DFT results

| crystal | symmetry | system | theory | remark | result |
|---|---|---|---|---|---|
| MoTe4Br | P-1 | P = 2 GPa | r2SCAN+rVV10 | doubtful | harmonic mean of the directional hole effective masses 0.650 m0 |
| moschelite (HgI) | I4/mmm | +1.5% uniaxial strain along [100] | r2SCAN+D3(BJ) | - | harmonic mean of the directional hole effective masses 0.579 m0; E(ε) − E(0) 0.041 meV/atom; σ (uniaxial, tension positive) 0.028 GPa |
| W2Mo2SSe7 | Pm | - | GFN1-xTB (tight binding) | doubtful: it relaxed to a cell whose proportions differ from the given one's by over 8% | harmonic mean of the directional hole effective masses 0.675 m0 |
| GaAl2B3N6 | P-6m2 | - | rVV10 | - | harmonic mean of the directional hole effective masses 0.535 m0 |